{"formula": "isolated Mo adatom on clean β-Mo2N(001)", "xc": "rev-vdW-DF2", "remark": "the adatom is metastable, as it's lower once it enters or rearranges the surface", "shortest interatomic distance to Mo at the equilibrium adsorption site (lowest in energy) [angstrom]": 2.51, "height h at the preferred adsorption site, above the top atom of the clean surface [angstrom]": 1.13, "Bader charge at the preferred adsorption site [e]": -0.09, "Hirshfeld spin moment (absolute value) of the adsorbed atom at its global-minimum adsorption site [μ_B]": 0.00}
{"formula": "isolated Co adatom on Mo(110) under 1.5% biaxial compressive strain", "xc": "r2SCAN+rVV10", "remark": "functionals disagree on its spin", "adatom–Mo bond length (shortest) at the lowest-barrier diffusion transition state [angstrom]": 2.41, "height h at the TS of the most favorable hop, above the top atom of the clean surface [angstrom]": 1.95, "q_Bader at the saddle point of the easiest hop [e]": -0.14, "adatom spin moment magnitude (Hirshfeld) at the lowest-barrier hopping saddle point [μ_B]": 2.03}